Calculated properties

Q: What does HSE06 hybrid DFT give for the (001) surface of ordered PbS0.8Se0.2 (space group I4/m, no. 87) (11.9 Å thick film)?
A: The EA is 2.79 eV.

Task: estimate the HSE06@PBE result for the (11-20) surface of ordered Mg0.5Zn0.5S0.5Se0.5 (space group R3m, no. 160) (4.0 Å thick film).
Answer: EA 2.98 eV

Task: estimate the DFT-LDA result for a sheet of InGaSe2 (space group Imm2) (2 layers).
Answer: EA 4.54 eV

Q: What does DFT (PBEsol) give for the (110) surface of ordered Sn0.25Si0.25Ge0.5 (space group Imm2, no. 44) (H-terminated 3.9 Å slab)?
A: The EA is 2.84 eV.

Task: estimate the DFT (PBEsol) result for the (100) surface of ScLuO3 (space group Pnma, no. 62) (11.3 Å thick film).
Answer: EA 2.61 eV

Task: estimate the optB88-vdW result for Te_S (site 4 of 4) in a sheet of ordered Hf0.75Ti0.25SSe (substituted fraction x = 1/12).
Answer: EA 5.55 eV

Task: estimate the HSE06 hybrid DFT result for the (10-10) surface of KRhTe2 (space group P-3m1) (10.6 Å film).
Answer: EA 3.79 eV

Task: estimate the r2SCAN meta-GGA result for an isolated sheet of As2S2Se.
Answer: EA 3.54 eV

Task: estimate the HSE12s result for an isolated sheet of PtSe2 (space group R-3m, no. 166) (1-layer slab).
Answer: EA 4.21 eV

Task: estimate the r2SCAN meta-GGA result for the (100) surface of RaI4 (space group P-1) (11.6 Å film).
Answer: EA 4.04 eV

Q: What does DFT (PBEsol) give for the (100) surface of Hg5S3Se2 (space group C2) (9.5 Å film)?
A: The EA is 4.70 eV.

Task: estimate the HSE06 hybrid DFT result for the (11-20) surface of BiInSe2 (space group R3m, no. 160) (6.3 Å thick film).
Answer: EA 3.63 eV

Q: What does HSE06@PBE give for the (001) surface of powellite (MoCaO4) (11.3 Å thick film)?
A: The EA is 3.37 eV.

Q: What does GAM give for an isolated sheet of Sb6S2Se2Te5 (space group C2/m, no. 12) (1-layer slab)?
A: The EA is 4.21 eV.

Task: estimate the r2SCAN+D3(BJ) result for an isolated sheet of 4H-PbI2 (1-layer slab).
Answer: EA 3.68 eV

Q: What does HISS+SOC give for an isolated sheet of SiTe (space group Cmc21, no. 36) (3L)?
A: The EA is 3.73 eV.

Task: estimate the HSEsol result for an isolated sheet of ZrF4.
Answer: EA 3.65 eV

Q: What does HISS give for the (11-20) surface of ZnReF6 (space group R-3) (7.8 Å film)?
A: The EA is 4.23 eV.

Task: estimate the r2SCAN+SOC result for the (10-11) surface of Bi2Zn2Ba (space group P-3m1, no. 164) (7.2 Å thick film).
Answer: EA 3.33 eV

Task: estimate the r2SCAN meta-GGA result for the (100) surface of Rb2CuAuCl6 (space group I4/mmm) (10.5 Å film).
Answer: EA 5.53 eV

Q: What does DFT (PBEsol) give for the (010) surface of Bi2S2Se (space group Immm) (5.5 Å film)?
A: The EA is 4.02 eV.

Q: What does r2SCAN meta-GGA give for the (11-20) surface of InB3N4 (space group P3m1, no. 156) (5.5 Å thick film) (remark: doubtful: the cells may differ in a second way, such as a distortion that only some of them made, so their differences needn't come from the stated change)?
A: The EA is 4.04 eV.

Task: estimate the HSE06+D3(BJ) result for an isolated sheet of ReWTaS6 (space group Cm, no. 8) (3L) (remark: doubtful).
Answer: EA 4.31 eV

Q: What does r2SCAN meta-GGA give for the (10-11) surface of SnCaO3 (space group R-3, no. 148) (9.1 Å thick film)?
A: The EA is 2.43 eV.

Q: What does r2SCAN meta-GGA give for the (10-10) surface of Sn3CdSe4 (space group R-3m, no. 166) (4.8 Å thick film) (remark: doubtful: the cells may differ in a second way, such as a distortion that only some of them made, so their differences needn't come from the stated change)?
A: The EA is 3.97 eV.

Q: What does SG4 give for the (100) surface of InAlSe2 (space group I4/mcm) (4.1 Å film)?
A: The EA is 5.07 eV.

Task: estimate the DFT (PBEsol) result for a (111) thin film of CeO2 (approximately 9 Å thick, with S on the outermost O sites).
Answer: EA 6.38 eV

Q: What does DFT-LDA give for the (010) surface of CaBa2S3 (space group Immm, no. 71) (12.3 Å thick film)?
A: The EA is 1.95 eV.

Task: estimate the HISS result for the (010) surface of Cu2LaF6 (space group C2/m, no. 12) (6.1 Å thick film).
Answer: EA 5.15 eV

Q: What does revTPSS give for a sheet of ReSTe (space group P-1) (1 layer)?
A: The EA is 3.99 eV.

Task: estimate the r2SCAN meta-GGA result for an isolated sheet of ordered In0.5Ga0.5S0.5Se0.5.
Answer: EA 4.42 eV

Task: estimate the rev-vdW-DF2 result for a sheet of NaH2I (space group P21/m) (3 layers).
Answer: EA 1.65 eV